DFT results

[HSE06 hybrid DFT] MnCoO4 [P2/m, monoclinic]: magnitude of the largest Mn magnetic moment within atomic spheres = 2.68 μ_B, magnitude of the largest Co magnetic moment within atomic spheres = 1.11 μ_B
[HSE06 hybrid DFT] CrTiMoO6 [P42nm]: magnitude of the largest Cr magnetic moment within atomic spheres = 2.45 μ_B, magnitude of the largest Mo magnetic moment within atomic spheres = 0.57 μ_B
[HSE06 hybrid DFT] Li6PaO6 [R-3m]: magnitude of the largest O magnetic moment within atomic spheres = 0.15 μ_B
[HSE06 hybrid DFT] Pt4BiSr4O11 [P-1, triclinic]: magnitude of the largest Pt magnetic moment within atomic spheres = 0.36 μ_B, magnitude of the largest O magnetic moment within atomic spheres = 0.13 μ_B
[HSE06 hybrid DFT] AgHgCl4 [P21/c]: magnitude of the largest Ag magnetic moment within atomic spheres = 0.41 μ_B, magnitude of the largest Cl magnetic moment within atomic spheres = 0.25 μ_B
[HSE06 hybrid DFT] V4MgO8 [C2, monoclinic]: magnitude of the largest V magnetic moment within atomic spheres = 1.44 μ_B
[HSE06 hybrid DFT] V3Zn2O8 [C2/m, monoclinic]: magnitude of the largest V magnetic moment within atomic spheres = 0.79 μ_B
[HSE06 hybrid DFT] PtNiO2 [R-3m, rhombohedral]: magnitude of the largest Ni magnetic moment within atomic spheres = 1.41 μ_B, magnitude of the largest Pt magnetic moment within atomic spheres = 0.14 μ_B
[HSE06 hybrid DFT] W3Ba2O10 [C2/m, monoclinic]: magnitude of the largest W magnetic moment within atomic spheres = 0.35 μ_B
[HSE06 hybrid DFT] C12H16Br2CuN4O2 [P-1, triclinic]: magnitude of the largest Cu magnetic moment within atomic spheres = 0.65 μ_B
[HSE06 hybrid DFT] AgK2Br4 [P4/mmm, tetragonal]: magnitude of the largest Ag magnetic moment within atomic spheres = 0.28 μ_B, magnitude of the largest Br magnetic moment within atomic spheres = 0.12 μ_B
[HSE06 hybrid DFT] UCd2Na3O6 [C2/m, monoclinic]: magnitude of the largest U magnetic moment within atomic spheres = 0.89 μ_B